The reaction [C2H5O]* + MoF6 → F* + [C2H5O]MoF5* at a full inhibitor layer of ethanol (bound by EtOH → C2H5O* + ½ H2; 6.7 per nm²), less one molecule per cell, on clean W(110) (1.48 nm² supercell) was studied in r2SCAN+rVV10 (remark: other bonds change too; the reference layer relaxed to a lower form), where its reacting Mo-O distance at the transition state equals 2.53 Å, its reacting Mo-F distance at the transition state equals 2.07 Å and its reacting F-W distance at the transition state equals 2.04 Å.